Within OFR2, the Nb-Rh compound Nb$_3$Rh$_7$ (C2/m) (remark: doubtful: it includes the strain energy of another functional's geometry) is found to have a formation energy per atom of -0.50 eV atom⁻¹.
the Mg-Y-Sc compound Mg$_{14}$YSc (P4/mmm) was studied in r2SCAN, where its formation energy per atom equals -0.02 eV atom⁻¹.
A (100) slab of VRhAs (vanadium rhodium arsenide) (Pnma) (6.0 Å film) was studied in PBEsol, where its net spin moment equals 0.00 μ_B/atom.
A (100) slab of V-Mo compound VMo$_4$ (C2/m) (18.9 Å film) was studied in MS-PBEl (remark: doubtful: it includes the strain energy of another functional's geometry), where its surface energy σ equals 3.11 J m⁻².